First-principles data

According to PBEsol, an ordered alloy with O on 1 of 16 Si sites in Si in Fd-3m (neutral Si15O cell of symmetry Imm2) has a lattice constant a_avg expressed for the parent unit cell of 5.509 Å, a mean lattice constant b (of the host's cell) of 5.365 Å, an average lattice constant ⟨c⟩ in terms of the host cell of 5.365 Å and an average lattice angle α of the host cell of 88.53 degrees.